monoclinic K₃CeAc₂Se₆ (C2/m); r2SCAN+rVV10 shifted to the HSE06 gap; index of refraction at 589 nm for light polarized perpendicular to the ab-plane 2.00; index of refraction along b at a wavelength of 589 nm 2.10; n (E ∥ a, λ = 589 nm) 2.10
orthorhombic BaPb₂Te₃ (Immm); r2SCAN shifted to the HSE06 gap+SOC; n (E ∥ a, λ = 589 nm) 4.64; index of refraction along b at a wavelength of 589 nm 4.81; refractive index along the c axis at 589 nm 4.97
monoclinic C₆H₅O₃N (P2₁); r2SCAN+rVV10 shifted to the HSE06 gap; index of refraction at 21° to the a-axis for a wavelength of 589 nm 1.59; index of refraction along b at a wavelength of 589 nm 1.99; RI at 589 nm (14° from the c axis) 2.00
monoclinic SrGe₃S₄ (Pm); r2SCAN shifted to the HSE06 gap; index of refraction at 22° to the a-axis for a wavelength of 589 nm 3.21; RI at 589 nm (24° from the c axis) 3.40; index of refraction along b at a wavelength of 589 nm 4.05
tetragonal CsMg₄SbAs₂ (P4/mmm); r2SCAN+rVV10 shifted to the HSE06 gap; ordinary index no at 589 nm (E ⊥ c) 3.03; refractive index along the c axis at 589 nm 3.08
CmTeI (Pmmn); r2SCAN+rVV10 shifted to the HSE06 gap; n (E ∥ a, λ = 589 nm) 2.85; index of refraction along b at a wavelength of 589 nm 3.12; refractive index along the c axis at 589 nm 2.64
rhombohedral RbLi₂BiI₆ (R3̄); r2SCAN+rVV10 shifted to the HSE06 gap; ordinary index no at 589 nm (E ⊥ c) 2.26; refractive index along the c axis at 589 nm 2.16
orthorhombic CaMn₂O₄ (Cmcm); r2SCAN+U shifted to the HSE06 gap; n (E ∥ a, λ = 589 nm) 1.09; index of refraction along b at a wavelength of 589 nm 2.49; refractive index along the c axis at 589 nm 2.44 [expt.: CaMn2O4 (marokite, Pbcm): refractive index 2.1 (single crystal, at 589 nm, least principal value, approximate value), refractive index 2.07 (at 589 nm, least principal value)]
monoclinic NaTiVF₆ (C2/c); r2SCAN+U shifted to the HSE06 gap; RI at 589 nm (5° from the c axis) 1.47; index of refraction along b at a wavelength of 589 nm 1.52; n (λ = 589 nm, E nearly ⊥ bc) 1.52
triclinic C₁₅H₁₄N₂O₆ (P1̄); r2SCAN+rVV10 shifted to the HSE06 gap; refractive index at 589 nm in a direction 49° from the b axis 1.59; index of refraction at 25° to the a-axis for a wavelength of 589 nm 1.88; RI at 589 nm (30° from the c axis) 1.94
Ra3Ti2S7 (I4/mmm); r2SCAN+rVV10 shifted to the HSE06 gap; ordinary index no at 589 nm (E ⊥ c) 3.62; refractive index along the c axis at 589 nm 3.83
α-silver gallium oxide; r2SCAN shifted to the HSE06 gap; ordinary index no at 589 nm (E ⊥ c) 2.35; refractive index along the c axis at 589 nm 2.23